DFT results

compound; symmetry; case; theory; result
monoclinic Cu2HgGeTe3S; Cm; (0 1 0)-oriented surface; r2SCAN+rVV10; surface energy 0.51 J/m2
orthorhombic Sc4ZrN5; Immm; interstitial hydrogen atom; r2SCAN; "binding energy of a single interstitial H atom -1.51 eV; V(host + one H atom) − V(host) 2.9 Å³; net spin moment change of the simulation cell after inserting one hydrogen atom 0.00 μ_B"
orthorhombic TlVO3; Pbcm; -; r2SCAN+rVV10; computed E_g 2.99 eV
LuAP (LuAlO3); -; -; HSE06; "computed minimum direct energy gap 7.83 eV; bandgap calculated with spin–orbit coupling (SOC) 7.80 eV"